{"formula": "6H-SrMnO3", "xc": "r²SCAN+U", "D_calc [g/cc]": 5.56, "energy relative to the most stable decomposition products [meV atom⁻¹]": 7}
{"formula": "tetragonal zirconium manganese antimonide Zr5MnSb2", "sg": "No. 140", "xc": "r2SCAN meta-GGA", "energy of the FM state above the lowest magnetic order (collinear or noncollinear) [meV per magnetic atom]": 39}
{"formula": "rhombohedral lithium lutetium oxide Li3LuO3", "sg": "No. 148", "xc": "HSE06 hybrid DFT", "volume [Å3/atom]": 10.5}
{"formula": "SrCeN2", "sg": "R-3m", "case": "(10-14) surface", "xc": "r2SCAN meta-GGA", "surface energy σ [J m⁻²]": 0.69}